formula	symmetry	system	functional	remark	result
B1 ScSe	-	-	MS2	-	average DOS within approximately ±0.2 eV of the Fermi level 0.589 states/eV per atom; avg. Fermi velocity vF 6.808 10⁵ m/s
Sn2CGe	R3m, rhombohedral	-	LDA	-	average DOS within approximately ±0.2 eV of the Fermi level 0.185 states/eV per atom
Cu	Fm-3m	(110) surface, 19.3 Å film	PBEsol	-	average DOS within approximately ±0.2 eV of the Fermi level 0.326 states/eV per atom
CoNiSi4(001) surface	C2/m, monoclinic	12.9 Å film	LDA	-	average DOS within approximately ±0.2 eV of the Fermi level 0.367 states/eV per atom
CoPtNi	P2/m	(001) surface, 6.4 Å film	PBE	-	average DOS within approximately ±0.2 eV of the Fermi level 1.272 states/eV per atom; spin polarisation near the Fermi level -72.32 %; maximum local spin moment 1.961 Bohr magnetons
EuSrO2	P4/mmm, tetragonal	-	r2SCAN	doubtful	average DOS within approximately ±0.2 eV of the Fermi level 0.285 states/eV per atom; spin polarisation near the Fermi level 90.59 %
Fe3Ga	-	thin (111)-oriented layer, about 8 Å thick, with Ni for the outermost Fe	LDA	-	average DOS within approximately ±0.2 eV of the Fermi level 0.861 states/eV per atom; spin polarisation near the Fermi level -56.22 %; maximum local spin moment 2.431 Bohr magnetons
LiSc2Pt(110) surface	Fm-3m, cubic	9.2 Å film	LDA	-	average DOS within approximately ±0.2 eV of the Fermi level 1.031 states/eV per atom
BiCrS2Br2	Pmm2, orthorhombic	-	vdW-DF2	-	average DOS within approximately ±0.2 eV of the Fermi level 0.230 states/eV per atom; spin polarisation near the Fermi level 99.82 %; maximum local spin moment 3.167 Bohr magnetons
MnNiTe2(10-10) surface	P-3m1, trigonal	13.9 Å film	MS2	doubtful	average DOS within approximately ±0.2 eV of the Fermi level 0.359 states/eV per atom; spin polarisation near the Fermi level 34.24 %; maximum local spin moment 3.827 Bohr magnetons
CrSn2	-	thin (0001)-oriented layer, about 10 Å thick, with Mo for the outermost Cr	PBE	-	average DOS within approximately ±0.2 eV of the Fermi level 0.752 states/eV per atom; spin polarisation near the Fermi level 0.52 %; maximum local spin moment 2.676 Bohr magnetons
TiWRh2	P4/mmm	-	r2SCAN	-	average DOS within approximately ±0.2 eV of the Fermi level 0.783 states/eV per atom; avg. Fermi velocity vF 4.210 10⁵ m/s